Within HSE, Nb on Ge's site in diamond-cubic Ge in Fd-3m (at the measured lattice, charge -1, spin 1, about Td symmetry, nucleus: Ge with 4 Ge at 2.44 to 2.45 Å, 4.04 Å from the atom with the most spin, mean of 12 alike) (remark: the isotropic part lacks core polarization) is found to have a principal ⁷³Ge hyperfine value (smallest in size) of -8.27 MHz, a principal ⁷³Ge hyperfine value (middle in size) of -8.30 MHz and a principal ⁷³Ge hyperfine value (largest in size) of -9.06 MHz.